DFT (r2SCAN) predicts that fcc metallic silver has an electronic DOS in a window of about ±0.2 eV centered on the Fermi energy of 0.258 states/eV per atom and a mean Fermi velocity ⟨v<sub>F</sub>⟩ of 14.68 10⁵ m/s.
DFT (PBEsol) gives Ti<sub>4</sub>SiGe<sub>3</sub> (Cm) a ρ<sub>calc</sub> of 5.434 g/cc, a mean distance to the closest neighbouring atom of 2.563 Å, a length of lattice vector a of 12.59 Å, a b-axis length of 3.435 Å, a unit cell dimension c of 6.788 Å and a cell angle beta (conventional cell) of 114.4 °.
rSCAN gives B1 germanium carbide a volume of 10.2 Å^3/atom.
DFT (LDA) gives hexagonal caesium magnesium chloride (P6<sub>3</sub>/mmc) (-4.5% (0001) biaxial strain) (remark: without LO-TO splitting) a highest phonon wavenumber at q = 0 (without LO–TO splitting) of 431 cm^-1.
DFT (LDA) predicts that GaPO4 (I-4) (remark: doubtful) has an orientationally averaged effective hole mass (harmonic average) of 3.755 m0.
DFT (PBE) gives Zr2Tl3Al3 (P-4m2) a volume of 21.0 Å^3/atom.
PBEsol+D3 gives Ga8SnGeO16 (P-1) (-3% biaxial strain in the (010) plane, other dimensions held) a m<sub>e</sub>* of 0.28 m0.
PBE+D3(BJ) predicts that NbSSe (P3m1) (remark: doubtful) has an electronic DOS in a window of about ±0.4 eV centered on the Fermi energy of 0.695 states/eV per atom.
DFT (PBEsol) gives RuCo<sub>2</sub>Si<sub>6</sub> (Immm) (external pressure of 7.5 GPa) a longest Ru–X distance (X = first-shell neighbor) of 2.406 Å and a (V − V<sub>0</sub>)/V<sub>0</sub> of -3.575 %.
optB88-vdW predicts that TiSnSe<sub>4</sub> (P2/m) (same cell size and shape as ZrSnSe<sub>4</sub>) has a total DOS at the Fermi energy of 0.334 states/eV per atom.
HSE06+D3(BJ) predicts that alpha-anhydrous beryllium sulfate (uniaxial strain ∥ [110]: -1%) has a calculated minimum direct band gap of 9.240 eV.
SevenNet-l3i5 (machine-learned potential) gives CaLi2ZrS4 (Pc) a formation energy per atom of -1.59 eV per atom.